Simulation summary

chalcopyrite silver indium disulfide (I-42d, #122) by PET-OMAD-S (machine-learned potential) -> lowest optical-branch frequency at the BZ center (negative for an imaginary mode) 33.83 cm⁻¹